DFT results

Task: estimate the r²SCAN result for a Zn atom (bonded to 4 O; 3.69 Å from the defect) at an O vacancy (charge +2; the missing O was bonded to 2 In, 1 Ga and 1 Zn; nearest metals In at 2.4 Å, In at 2.5 Å, Zn at 2.5 Å, Ga at 2.9 Å and Ga at 3.4 Å) in amorphous InGaZnO4 cooled from the melt at 3 K/ps (remark: such values missed their lab check; a learned potential made the glass; the sign means little, as η is near 1).
Answer: C_Q(⁶⁷Zn) 34.2 MHz and electric-field-gradient (EFG) asymmetry η 0.97

Q: What does r²SCAN give for a Zn atom (bonded to 5 O; to 4 O without the defect; 3.83 Å from the defect) at an O vacancy holding one H (charge -1; as H on metal; the missing O was bonded to 4 Zn; nearest metals Zn at 1.3 Å, Zn at 1.7 Å, Zn at 1.7 Å, Zn at 2.8 Å and In at 3.3 Å) in a-InZnO (In:Zn = 1:3) (remark: such values missed their lab check; a learned potential made the glass; it may ionize in a larger cell; metals trap two of the electrons, and in HSE06 such forms are almost never as stable as charge +1; includes a lasting rearrangement of the glass)?
A: The C_Q(⁶⁷Zn) is -10.7 MHz and the electric-field-gradient (EFG) asymmetry η is 0.08.